First-principles data

crystal	space group	method	bulk elastic modulus [GPa]
Co8Al	I4/mmm	PET-OMat-S (machine-learned potential)	165